At the time-dependent r²SCAN level, RhIr [Fd-3m] shows a main peak of electron energy loss by TDDFT of 34.1 eV.